DFT results

Calculations on an O atom (bonded to 1 In, 1 Ga and 1 Zn; 2.94 Å from the defect) at an O vacancy holding one H (charge -1; as H on metal; the missing O was bonded to 2 In and 2 Zn; nearest metals Zn at 1.5 Å, Zn at 2.1 Å, In at 2.5 Å, In at 2.5 Å and In at 2.9 Å) in amorphous In-Ga-Zn oxide (In:Ga:Zn = 2:1:1) with LAK on r²SCAN geometries (remark: such values missed their lab check; a learned potential made the glass; it may ionize in a larger cell; metals trap two of the electrons, and in HSE06 such forms are almost never as stable as charge +1; includes a lasting rearrangement of the glass) yield a nuclear quadrupole coupling constant C_Q of ¹⁷O of 4.86 MHz.